At the r2SCAN level, a Si dangling bond (backed by three Si, a centre of the Pb family) near the interface of SiO2 on Si0.75Ge0.25(110) strained to the silicon lattice (0.7 Å into the Si0.75Ge0.25 from interface 2, total charge 0, reaction: Si• + H2 → Si-H + H) (remark: one path at one site in one model; the released atom ends up bonded, not free; the same calculation in HSE06 missed its lab check) shows a forward barrier height of 1.01 eV, a reverse energy barrier of 0.61 eV and a total-energy change from initial to final state of 0.40 eV. At the HSE06 level, carbon at an interstitial site (C_i) in alpha-Si3N4 (remark: a lower state may be missing; this method missed its lab check) shows a highest stable defect charge state of 2 e and a lowest value of q among the stable charge states of -2 e. At the r2SCAN level, an O atom (bonded to 2 In, 1 Ga and 1 Zn; 3.20 Å from the defect) at an O vacancy holding one H (charge +1; as H on metal; the missing O was bonded to 1 In, 1 Ga and 1 Zn; nearest metals Ga at 1.9 Å, Zn at 2.3 Å, In at 2.6 Å, Zn at 3.0 Å and In at 3.5 Å) in a-In–Ga–Zn–O with cation ratio In:Ga:Zn = 4:2:3 (remark: such values missed their lab check; a learned potential made the glass; the sign means little, as η is near 1) shows a C_Q(¹⁷O) of 2.96 MHz and an EFG asymmetry parameter η of 0.91. According to rev-vdW-DF2, the reaction Mo(PhMe)2* → Mo(PhMe)* + PhMe* on Mo(110) (remark: this method missed its lab check; the path may rise further; only an estimate, as no saddle converged) has an ETS − EIS, with the adsorbed reactant as initial state of 1.12 eV and an energy of the activated complex relative to the reactant in the gas phase of -0.93 eV. At the r2SCAN level, an O atom (bonded to 3 In; 2.73 Å from the defect) at interstitial H (charge -1; as H on metal; nearest metals Ga at 1.6 Å, Zn at 2.4 Å, Zn at 2.4 Å, Zn at 2.8 Å and In at 3.0 Å) in InGaZnO4 (amorphous, low density, 5.24 g/cm³) (remark: not checked against measurements; a learned potential made the glass; usually not the lowest form at this charge; without the cell's charged background, about 0.2 eV higher per unit of positive charge; with the core hole its sign may differ) shows an O 1s XPS binding energy shift (initial-state approximation) referenced to the mean of all O sites in the defect-free film of -0.75 eV and a ΔEB(O 1s, initial state) with respect to the same site in the defect-free cell of -0.07 eV. At the r2SCAN with HSE06 band edges level, a germanium-on-calcium substitution (Ge_Ca) in cubic CaF2 (remark: a charge may not be stable; the host's gap may be too narrow) shows a charge-state transition level (0/1-) referenced to the VBM of 7.99 eV, a charge-state transition level (0/1-) under the CBM of 1.46 eV, a charge-state transition level (1-/2-) referenced to the VBM of 8.15 eV and a charge-state transition level (1-/2-) under the CBM of 1.29 eV. According to rev-vdW-DF2//r2SCAN+rVV10, WF6 adsorbed on Ge(100)-(2×1), with one OH and one H on each dimer, and every OH on the same side of the row (coverage 0.78 per nm², intact) (remark: not checked against measurements) has an E_ads (negative for stable adsorption) of -0.70 eV. According to harmonic transition-state theory on RPBE//rev-vdW-DF2, the bond scission of adsorbed NH2N that gives NHN* and H* on iridium (111) has a log10 of the forward rate constant in s⁻¹ at 200 °C of 5.1, a log10 of the forward rate constant in s⁻¹ at 300 °C of 6.6, a log10 of the forward rate constant in s⁻¹ at 400 °C of 7.6 and a log10 of the backward rate constant in site⁻¹ s⁻¹ at 300 °C and unit coverages of 5.6. According to r2SCAN, a tellurium-on-oxygen substitution (Te_O) in beta-Ga2O3 [C2/m, No. 12] (3-coordinate O site, mean O–Ga bond length 1.91 Å, spin-only moments 0 μB (charge +4) and 1 μB (charge +3)) (remark: the same atoms are lower as another defect; a lower electronic state was found; one charge is never the lowest (negative U); one vibration describes it poorly; the host also self-traps holes; from an extrapolated curve; such barriers missed their lab check, and real ones can be far lower) has a Marcus hole-capture barrier, q = +3 of 0.08 eV. According to RPBE//r2SCAN+rVV10, the removal of one surface atom as ZrBr4(g) on initially bare monoclinic ZrO2(-111), after adsorbing 5.3 HBr per nm² (1.33 nm² cell) (remark: not checked against measurements; a rebuilt layer, which a real surface needn't reach; an upper bound) has an E_rem, lowest value among the sites found, any ligands sourced from the surface of 2.67 eV. At the r2SCAN level, Pca2₁ ZrO2 with 6.25% Ba on cation sites, compensated by vacancies on 3.12% of O sites ((111) thin film under +2% epitaxial strain, equal biaxial, one Zr30Ba2O62 SQS supercell, single-domain, Cartesian 1 along the longest lattice vector of the polar cell, 3 along +P with fluorite as the zero of polarization) (remark: not checked against measurements; the polar phase is strongly distorted) shows a C44 of 66 GPa, a C55 of 35 GPa and a C66 of 36 GPa. At the LDA level, Sc-doped rocksalt GaN with 4.17% of the cation sites substituted (zero pressure, one Ga46Sc2N48 SQS) shows an a-axis lattice constant of 4.195 angstrom. According to optB88-vdW//r2SCAN+rVV10, the reaction WCl5 → WCl4* + Cl* at a full inhibitor layer of butanethiol (bound by BuSH → C4H9* + S* + ½ H2; 2.7 per nm²) on clean W(110) surface (cell footprint 1.48 nm²) (remark: not checked against measurements; the inhibitors move aside, over an unknown barrier) has a ΔEr for forming the adsorbed products from the non-interacting reactants of -2.44 eV. According to r2SCAN ΔSCF on r2SCAN+rVV10 geometries, a surface O atom (bonded to H and 2 Hf, and to Hf of the adsorbate; donating an H bond to O; 0.9 Å below the adsorbate-free surface's top heavy atom) beside the adsorbed product of the step N-H* + Hf(NMe2)4 → N-Hf(NMe2)3* + HNMe2 on aminated monoclinic HfO2(001) slab with 3.8 NH2 and 3.8 OH per nm², both in bridge sites (surface coverage 0.95 nm⁻²) (remark: its lab check passed, but had no case like this; the surface is metastable, as it has a lower form; the product may have lower forms) has an O 1s core-electron binding energy (CEBE) from the adsorbate-free substrate's vacuum level on a scale anchored to one measured line of 536.01 eV, an O 1s core-level shift with respect to the substrate line of 1.30 eV, a ΔBE_initial(O 1s) vs. substrate peak of 0.63 eV and a core-hole screening contribution to the O 1s BE shift relative to the substrate signal of 0.67 eV. At the ωB97M-V//ωB97X-D3(BJ) level, the homogeneous gas reaction GeCl4 + SiCl2 → GeCl3SiCl3 (bond insertion) shows an Eckart-barrier tunneling enhancement factor at the highest saddle point at 100 °C of 1, an Eckart-barrier tunneling enhancement factor at the highest saddle point at 200 °C of 1, an Eckart-barrier tunneling enhancement factor at the highest saddle point at 300 °C of 1 and an Eckart-barrier tunneling enhancement factor at the highest saddle point at 400 °C of 1. According to rev-vdW-DF2, an adlayer of Cp on Si-terminated TiSi(210) (axes b < c < a) (0.97 nm² cell) (remark: the surface itself rearranges) has a work function for an areal density of 2.1 adsorbates per nm² of 4.04 eV, a Bader net charge per adsorbed species (mean) at 2.1/nm² of -0.49 e, a work function for an areal density of 3.1 adsorbates per nm² of 3.95 eV, a Bader net charge per adsorbed species (mean) at 3.1/nm² of -0.52 e, a work function for an areal density of 4.1 adsorbates per nm² of 4.46 eV and a Bader net charge per adsorbed species (mean) at 4.1/nm² of -0.51 e.